| compound | symmetry | system | method | remark | result |
|---|---|---|---|---|---|
| α-quartz SiO2 | P3221 | C on Si's site next to interstitial F, net spin 1 μB at charge -2 and 0 μB at charge -3 | DD-r²SCAN | it has rearranged away from the named sites; a lower electronic state was found; the pair isn't bound at some charges; an unsure charge correction; such values missed their lab check | vertical photoionisation energy for electron release from charge state -3 5.40 eV; E_em for hole capture at q = -3 (vertical, if radiative) 5.19 eV |
| Ge(110), with one H on each top Ge atom, after replacing 2.2 H per nm² by Cl | - | 1.36 nm² cell | RPBE//r²SCAN+rVV10 | r2SCAN+rVV10 missed its lab check on level shifts | ΔE_vac vs. the unmodified surface (referenced to the potential deep in the slab) 0.64 eV |
| amorphous phase of In-Ga-Zn-O with 3:2:1 cation stoichiometry | - | In atom (bonded to 6 O; 3.39 Å from the defect) at interstitial H (charge -1; as H on metal; nearest metals Ga at 1.6 Å, Zn at 1.8 Å, Ga at 2.9 Å, Ga at 3.2 Å and In at 3.4 Å) | LAK on r²SCAN geometries | such values missed their lab check, which had only other elements; a learned potential made the glass; usually not the lowest form at this charge | ¹¹⁵In NMR quadrupolar coupling parameter C_Q 141 MHz |
| fluorinated m-HfO2(001) with 7.6 bridging F/nm² | - | N atom (bonded to 3 H, and to Hf of the surface; donating an H bond to O) of intact adsorbed NH3, coverage 0.95 per nm² | PBEsol ΔSCF on r²SCAN+rVV10 geometries | not checked against measurements; one of several forms of this termination; the surface is metastable, as it has a lower form | N 1s core-level shift with respect to N bound to 3 H atoms in gaseous NH3 0.66 eV |
| alpha-quartz GeO2 | P3121 | Si_Ge-Hf_Ge, charge +1, spin 1/2, about C1 symmetry, nucleus: O with 1 Si at 1.60 Å and 1 Ge at 1.76 Å, 2.53 Å from the atom with the most spin | HSE06 hybrid DFT | HSE06, which gave the structure, may spread the hole too far | Fermi contact hyperfine coupling a_iso of ¹⁷O -6.13 MHz; anisotropic part b of the ¹⁷O hyperfine interaction (A∥ = a_iso + 2b) -23.6 MHz; electric quadrupole interaction constant eQV_zz/h of O-17 -5.80 MHz; η_Q 0.88; local spin population from Voronoi analysis 0.135 electrons; atomic s spin population ρ_s (PAW sphere) 0.002 electrons |
| initially bare Cu(100), then modified (added Cl: 1.0 per nm²) | - | recoil ejection of Cu from the surface, kick along the outward normal to the Cu atom, which has 8 Cu-Cu and 1 Cu-Cl bonds to the surface and lies 1.67 Å below the highest atom, 1.01 nm² cell at 0 K | PBEsol on r²SCAN geometries | the same calculation in r2SCAN missed its lab check on differences between elements' cohesive energies | neutral Cu removal energy at frozen geometry 4.67 eV |
| bare Ir(111) | - | Co atom (bonded to 6 C, and to 3 Ir of the surface) of intact adsorbed CoCp2, coverage 0.98 per nm² | r²SCAN+rVV10 | partly dissociated, with a bond stretched by over 18%; may be in another magnetic state | min. Co-C bond distance 2.02 Å; largest bond length d(Co–C) 2.22 Å; minimum adsorbate–substrate bond length d(Co–Ir) 2.39 Å; maximum Co–Ir bond distance to the substrate 2.89 Å; height along the surface normal, measured from the adsorbate-free slab's topmost heavy atom 2.1 Å |
| H/Si(100)-(2×1) at 1 ML coverage (one H on each dimerized Si) | - | band of the C-H stretch of CH2 bonded to C and N (the 3rd highest in wavenumber of 4 such; one mode per cell) at the reacting site after the step Si-H* + Hf(NEt2)4 → Si-Hf(NEt2)3* + HNEt2, 1.2 nm² cell | rev-vdW-DF2 | the product may have lower forms | band position (harmonic approximation) 2792 cm⁻¹ |
| fluorinated β-Ga2O3(010) with 11.6 F/nm² | - | ligand transfer F* + Al(C2H5)3 → C2H5* + AlF(C2H5)2, which hands C2H5 to a top Ga atom (originally bonded to 3 F and 2 O), 1.37 nm² cell | rev-vdW-DF2//r²SCAN+rVV10 | not checked against measurements; the surface is metastable, as it has a lower form | ΔE_min of the bound states found relative to the separated reactants -3.29 eV; energy change from the most tightly bound state found to the separated products 1.85 eV |
| AlN | - | Mo_Al, charge +2, spin 1/2, about Cs symmetry, nucleus: Al with 4 N at 1.87 to 1.96 Å, 3.2 Å from the atom with the most spin, mean of 2 alike | DD-PBE0 on HSE06 geometries | - | e²qQ/h of ²⁷Al 7.00 MHz; local spin population from Voronoi analysis 0.008 electrons |
| Si–O bond cleavage in Si(OH)2F-OSiH3 (a cluster model of SiO2) by HF in aqueous solution | - | 2 further explicit waters, etchant at 1 mol/L, associative path | r²SCAN-D4/SMD//B3LYP-D4 | this method missed its lab check; the change with temperature is unreliable | lg(k/s⁻¹) per bond from Eyring theory at 80 °C and c(etchant) = 1 mol/L 5.8 |
| α-Al2O3 | - | Zn_Al-La_Al, charge 0, spin 1/2, about C1 symmetry, nucleus: Al with 6 O at 1.85 to 1.98 Å, 1.85 Å from the atom with the most spin | HSE06 hybrid DFT | the sign means little, as η is near 1 | e²qQ/h of ²⁷Al 2.50 MHz; η_Q 0.90 |
| Mo(110)-(2×1) with 0.5 ML of O in threefold hollow sites | - | C atom (bonded to 3 H and C; one of 4 alike) of intact adsorbed Si(OEt)4, coverage 0.89 per nm² | PBEsol ΔSCF on r²SCAN+rVV10 geometries | not checked against measurements; at best metastable, as a reacted form is lower; the hole is probably overscreened in this small cell | core-level C 1s binding-energy shift (relative to C bonded to 3 H and C in gaseous Si(OEt)4, after adding the adsorbate-free surface's work function) -0.13 eV |
| C | Fd-3m | N_C-Ge_C, in its lowest form at each charge | r2SCAN meta-GGA | - | (1+/0) level relative to the valence band maximum 2.94 eV; pressure coefficient of ε(+1/0) − E_V 11 meV/GPa; d[E_C − ε(+1/0)]/dP -6 meV/GPa |
| Zr | P63/mmc | F–vacancy complex, F next to 5 Zr, including the vacancy's formation, F taken from HF with release of H2 | PBEsol on rescaled r²SCAN geometries | not checked against measurements | solution energy E_sol excluding zero-point energy 0.66 eV; solution energy including r2SCAN zero-point energy 0.60 eV |
| the reaction (CH3)3CNH2* + O* → CH3C(CH2)(CH3)NH2* + OH* on Ru(0001) precovered with 9.8 O per nm² | - | 1.02 nm² cell | harmonic transition-state theory on r²SCAN+rVV10//rev-vdW-DF2 | the same calculation in rev-vdW-DF2 missed its lab check on clean surfaces' barriers; may be too fast, as any rise to the separated fragments isn't counted | log10 of the forward rate coefficient in s⁻¹ per surface site at 200 °C, for unit coverages of the reactants -3.7; log10 of the forward rate coefficient in s⁻¹ per surface site at 300 °C, for unit coverages of the reactants -1.0; log10 of the forward rate coefficient in s⁻¹ per surface site at 400 °C, for unit coverages of the reactants 1.0 |
| AlRu | Pm-3m | I bound to the Al vacancy, I next to 8 Ru and 6 Al, including the vacancy's formation, I taken from HI with release of H2, removed Al referred to the pure element | r²SCAN+rVV10 on rescaled r²SCAN geometries | not checked against measurements | solution energy E_sol excluding zero-point energy 3.24 eV; solution energy including r2SCAN zero-point energy 3.26 eV |
| fluorine loss from adsorbed MoF3 (MoF3* → MoF2* + F*) on the Mo/Si-terminated (110) slab of tetragonal MoSi2 | - | - | optB88-vdW//rev-vdW-DF2 | this method puts whole depositions too far uphill | reaction energy for separately adsorbed reactants and products 0.11 eV |
| SiC (polytype 3C, space group F-43m, dopant Zn, Si-site dopant occupancy 6.25%, concentration 3.0×10²¹ cm⁻³) | - | periodic array of neutral dopants, at the undoped r2SCAN lattice, no spin-orbit coupling | TASK on r²SCAN geometries | not checked against measurements; its carriers are neither clearly free nor bound | net magnetic moment per dopant 0.77 Bohr magnetons; local magnetization on Zn 0.07 Bohr magnetons; magnetic moment μ_NN on the neighbors of Zn 0.29 Bohr magnetons |
| La2O3 (0001) (hexagonal, hydroxylated, 10.0 OH/nm²) | - | reaction OH* + N2H4 → NHNH2* + H2O (surface group's replacement), 1.20 nm² cell | transition-state theory on r²SCAN+rVV10 | not checked against measurements; the barrier may be largely the molecule's release from another site; the products lie above the transition state; the saddle may be that of another motion | log10 of the rate constant in s⁻¹ from the adsorbed state at 300 °C 2.9; log10 of the rate constant in s⁻¹ from the adsorbed state at 400 °C 4.3 |
| interface-adjacent H interstitial in the Al2O3/In0.5Ga0.5As(110) heterostructure | - | 8.0 Å into the In0.5Ga0.5As from interface 2, the lower (110) face of In0.5Ga0.5As against Al2O3, bonded to 1 As at charge +1, bonded to 1 Ga at charge -1, Fermi level at the VBM of In0.5Ga0.5As, against H2 molecules | HISS | one site in one model; its depth differs with its charge; not checked against measurements | E_f (q = +1) 0.51 eV; E_f (q = -1) 2.22 eV |
| AlSb | F-43m | Al-site Au at the 30° Sb-core Shockley partial, Burgers vector 1/6⟨112⟩, line along ⟨110⟩, glide plane (111), core structure: glide set, with its core atoms paired along the line, one defect per 17.5 Å of line | r2SCAN meta-GGA | this method missed its lab check in Si | E_b to the dislocation (q = 0, E_b > 0 attractive) 1.05 eV |
| GaSb | F-43m | Sb recoil, bonded to 4 Ga, 144-atom cell at 0 K, kicked about 3° off [110], 33° from pointing at a bonded neighbour, on a line that passes 0.2 Å from the Sb atom 4.3 Å ahead, one trajectory after a recoil of 15.7 eV | RPBE on r²SCAN geometries | not checked against measurements | E_stored (relaxed defect configuration) 2.81 eV |
| freestanding (010)-oriented antipolar Pbca ZrO2 thin film with a thickness of 6 cation layers | - | indexed on a 10.1 × 5.3 × 5.1 Å cell, at +1.5% biaxial strain, bare | one-shot HSE06 on r²SCAN+rVV10 orbitals and geometries | not checked against measurements; it may have no barrier to the lower form; only metastable | surface energy per unit area (mean of both faces, relative to the equally strained crystal) 1.41 J/m^2; relative energy (unstrained monoclinic P21/c bulk taken as zero) 461.5 meV per cation |